Computed values

compound	space group	case	functional	remark	result
rhombohedral Nb3Pt2Ta3	R32	(10-10) surface, 10.5 Å thick	vdW-DF3-opt2	-	DOS within ~0.2 eV of E_F 1.047 states/eV per atom
monoclinic BrISc	P21/m	two-dimensional crystal, 2 monolayers	r2SCAN+D3(BJ)	doubtful: the cells may differ in a second way, such as a distortion that only some of them made, so their differences needn't come from the stated change	DOS within ~0.2 eV of E_F 0.723 states/eV per atom
Ni2Cu	C2/c	-	HSE06	-	DOS within ~0.2 eV of E_F 0.316 states/eV per atom; spin polarization near E_F -26.46 %; largest atomic spin magnetic moment 0.911 μB
tetragonal Al2PdZr2	P4/mbm	-	LDA	-	DOS within ~0.2 eV of E_F 0.475 states/eV per atom
Y2Pt4InGa	P-3m1	(10-10) surface, 7.7 Å film	LDA	doubtful	DOS within ~0.2 eV of E_F 0.469 states/eV per atom
triclinic Ni2SeTe2	P-1	(001) surface, 5.0 Å thick	HSE06	-	DOS within ~0.2 eV of E_F 0.565 states/eV per atom
orthorhombic Ni6Pt5V	Immm	(001) surface, 16.9 Å thick	HSE06	-	DOS within ~0.2 eV of E_F 0.783 states/eV per atom
orthorhombic CuIr2Si3Sr2	Amm2	(010) surface, 8.4 Å thick	HSE06	-	DOS within ~0.2 eV of E_F 0.470 states/eV per atom